Computed values

| Formula | Case | Method | Remark | Initial-state chemical shift of the Zn 1s binding energy from its mean in the defect-free film [eV] | ΔEB(Zn 1s, initial state) with respect to the same site in the defect-free cell [eV] |
|---|---|---|---|---|---|
| Ga-Zn-O in the amorphous phase (Ga:Zn at. ratio 5:1) | Zn atom (bonded to 4 O; to 5 O without the defect; 2.31 Å from the defect) at an O vacancy holding one H (charge +1; as H on metal; the missing O was bonded to 2 Ga and 2 Zn; nearest metals Ga at 1.9 Å, Zn at 2.0 Å, Zn at 2.3 Å, Ga at 2.4 Å and Ga at 3.2 Å) | DFT-r2SCAN | not checked against measurements; a learned potential made the glass; without the cell's charged background, about 0.2 eV higher per unit of positive charge; with the core hole its sign may differ | -0.09 | -0.04 |